Simulation summary

Crystal & Symmetry & Case & Theory & Softest optical mode frequency at q = 0 (negative if unstable) [1/cm] \\
\hline
rutile MoO2 & P42/mnm & - & r²SCAN & 160.2 \\
VPtGe & P21/m & +3% biaxial strain in the (100) plane & GGA-PBEsol & 84.92 \\
NbRu2Al & Fm-3m & +1.6% uniaxial strain along [001] & GGA-PBEsol & 196.3 \\
AgScBaS$_{2}$Se & #63 & under 3 GPa & GGA-PBEsol & 47.05 \\